DFT results

Crystal  Symmetry  Theory  Calculated band gap [eV]
CdAl4As4Se  R3m  G0W0 with spin-orbit coupling  2.53
SnCdRb2Te4  I-42m  HSE06 hybrid DFT  1.59
MnBrF  Pmmn  r2SCAN meta-GGA  3.25
Ni3Fe2  I4/mmm  r2SCAN meta-GGA  0.00